DFT results

Within PBEsol on r2SCAN+rVV10 geometries, a rutile TiO₂ supercell (8 formula units) containing 1 oxygen vacancy and 2 Al substituting for Ti (lowest arrangement found, (100) film at +1% biaxial strain, space group P1, the ideal rutile cell's axes) (remark: not checked against measurements) is found to have a mean Z*aa(O) of -2.50 e, a mean oxygen dynamical effective charge along the b axis of -2.56 e and a site-averaged BEC of O along c of -3.01 e. a rutile TiO₂ supercell (8 formula units) containing 1 oxygen vacancy and 2 Er substituting for Ti (lowest arrangement found, stress-free, space group Imm2, the ideal rutile cell's axes a ≤ b) was studied in PBEsol on r2SCAN+rVV10 geometries (remark: not checked against measurements), where its mean Z*aa(O) equals -2.62 e, its mean oxygen dynamical effective charge along the b axis equals -2.62 e and its site-averaged BEC of O along c equals -3.01 e. Within PBEsol on r2SCAN+rVV10 geometries, Ruddlesden-Popper Sr4Ti3O10 ((001) film clamped to the lattice of SrMoO3, space group Aea2, the ideal Ruddlesden-Popper cell's axes a ≤ b) (remark: not checked against measurements; its symmetry isn't settled) is found to have a mean Z*aa(O) of -2.94 e, a mean oxygen dynamical effective charge along the b axis of -2.94 e and a site-averaged BEC of O along c of -2.94 e. Within PBEsol on r2SCAN+rVV10 geometries, LaYO₃ crystallized in a perovskite lattice (stress-free, space group Pnma, pseudocubic axes a ≤ b ≤ c) (remark: not checked against measurements) is found to have a mean Z*aa(O) of -2.76 e, a mean oxygen dynamical effective charge along the b axis of -2.76 e and a site-averaged BEC of O along c of -2.52 e. Within PBEsol on r2SCAN+rVV10 geometries, SrTiO₃ crystallized in a perovskite lattice ((001) film clamped to the lattice of CaRuO3, space group I4cm, pseudocubic axes a ≤ b) (remark: not checked against measurements) is found to have a mean Z*aa(O) of -3.24 e, a mean oxygen dynamical effective charge along the b axis of -3.24 e and a site-averaged BEC of O along c of -2.92 e. TiO₂:Er,F (rutile, 1 Er_Ti + 1 F_O in 8 f.u.) (lowest arrangement found, stress-free, space group Cm, the ideal rutile cell's axes a ≤ b) was studied in PBEsol on r2SCAN+rVV10 geometries (remark: not checked against measurements), where its mean Z*aa(O) equals -2.86 e, its mean oxygen dynamical effective charge along the b axis equals -2.86 e, its site-averaged BEC of O along c equals -3.36 e, its mean Z*aa(F) equals -1.62 e, its mean fluorine dynamical effective charge along the b axis equals -1.62 e and its site-averaged BEC of F along c equals -1.85 e. Within PBEsol on r2SCAN+rVV10 geometries, a (001) superlattice of perovskite SrTiO3 and LaAlO3 (3 and 1 cation planes in turn, stress-free, space group P4bm, pseudocubic axes a ≤ b) (remark: not checked against measurements) is found to have a mean Z*aa(O) of -3.00 e, a mean oxygen dynamical effective charge along the b axis of -3.00 e and a site-averaged BEC of O along c of -2.85 e. Within PBEsol on r2SCAN+rVV10 geometries, an anatase TiO₂ supercell of 12 formula units with 1 Ti replaced by Zn and 1 O vacancy (lowest arrangement found, stress-free, space group Cm, the ideal anatase cell's axes a ≤ b) (remark: not checked against measurements) is found to have a mean Z*aa(O) of -3.13 e, a mean oxygen dynamical effective charge along the b axis of -2.86 e and a site-averaged BEC of O along c of -2.80 e. KTaO₃ crystallized in a perovskite lattice ((001) film at +1% biaxial strain, space group Amm2, pseudocubic axes a ≤ b) was studied in PBEsol on r2SCAN+rVV10 geometries (remark: not checked against measurements), where its mean Z*aa(O) equals -3.17 e, its mean oxygen dynamical effective charge along the b axis equals -3.17 e and its site-averaged BEC of O along c equals -3.29 e. Within PBEsol on r2SCAN+rVV10 geometries, rutile TiO2 with 1 Zr for Ti in 8 formula units ((110) film at 0% biaxial strain, space group C2/m, the ideal rutile cell's axes a ≤ b) (remark: not checked against measurements; for one orientation of the dopants) is found to have a mean Z*aa(O) of -3.00 e, a mean oxygen dynamical effective charge along the b axis of -3.00 e and a site-averaged BEC of O along c of -3.67 e. perovskite NaTaO3 ((001) film at 0% biaxial strain, space group Pnma, pseudocubic axes a ≤ b) was studied in PBEsol on r2SCAN+rVV10 geometries (remark: not checked against measurements), where its mean Z*aa(O) equals -3.13 e, its mean oxygen dynamical effective charge along the b axis equals -3.12 e and its site-averaged BEC of O along c equals -3.12 e. Within PBEsol on r2SCAN+rVV10 geometries, a superlattice built from repeated rutile TiO₂/ZrO₂ (100) bilayers (3 and 1 cation planes in turn, stress-free, space group P2, the ideal rutile cell's axes) (remark: not checked against measurements) is found to have a mean Z*aa(O) of -3.02 e, a mean oxygen dynamical effective charge along the b axis of -3.03 e and a site-averaged BEC of O along c of -3.40 e.